Simulation summary

crystal  system  functional  remark  log10 of the uptake rate on oxidised Co over that on SiO2 (150 °C)
wurtzite CoO(0001) with 5.7 bridging OH per nm² (a model of cobalt's native oxide) versus amorphous SiO2 with 4.1 OH per nm²  initial uptake of HfCl4 after the inhibitor aniline (100 Pa; a full layer wherever it stays), precursor at 10 Pa  transition-state theory on optB88-vdW//r2SCAN+rVV10 (no better than guessing on published processes)  r2SCAN+rVV10 missed its lab check on sticking probabilities; first steps on ideal surfaces, not a film's selectivity; one patch of a glass that a learned potential made; the slab has a lower form; this approach missed its lab check on selectivity; this method nearly closes the oxide's gap; uptake on oxidised Co may be too high  0.0